DFT results

## a single F adatom on Pd(100)
RPBE results
remark: the same calculation in r2SCAN+rVV10 missed its lab check on barriers; the slab's magnetism may be an artefact
hopping diffusion barrier in the easiest direction: 0.109 eV

## lone Nb ad-atom directly on MgO(100), with no layer in between
PBEsol results
remark: the same calculation in r2SCAN+rVV10 missed its lab check on barriers
hopping diffusion barrier in the easiest direction: 0.618 eV

## single B atom adsorbed on Pt(111)
r2SCAN+rVV10 results
remark: this method missed its lab check on barriers; the program warned about an electronic state
hopping diffusion barrier in the easiest direction: 0.533 eV

## a single Zr adatom on monolayer 1T-SnS2
PBEsol results
remark: the same calculation in r2SCAN+rVV10 missed its lab check on barriers
hopping diffusion barrier in the easiest direction: 0.780 eV

## a single Pd adatom on Ta(100)
r2SCAN+rVV10 results
remark: this method missed its lab check on barriers
hopping diffusion barrier in the easiest direction: 1.211 eV

## single Ir adatom on graphene with its in-plane lattice constant expanded by 1.5% in both directions
rev-vdW-DF2 results
remark: the same calculation in r2SCAN+rVV10 missed its lab check on barriers
hopping diffusion barrier in the easiest direction: 0.015 eV

## isolated Co_ad on H:Si(100)-(2×1) (one Si–H bond per dimer atom)
PBEsol results
remark: the same calculation in r2SCAN+rVV10 missed its lab check on barriers; it lies within the top layers, so is no ordinary adatom; the saddle lies beneath the surface
hopping diffusion barrier in the easiest direction: 1.246 eV

## a single Mg adatom on monolayer h-BN
rev-vdW-DF2 results
remark: the same calculation in r2SCAN+rVV10 missed its lab check on barriers; a barrier under about 0.01 eV isn't resolved
hopping diffusion barrier in the easiest direction: 0.000 eV